{"compound": "Ga₃Al₂Zn₂Ba", "space_group": "Cm, #8", "method": "r²SCAN+SOC", "remark": "doubtful: it includes the strain energy of another functional's geometry", "energy of mixing from BaZn2Al5 and BaZn2Ga5 in the Immm structure [meV/atom]": -4.814}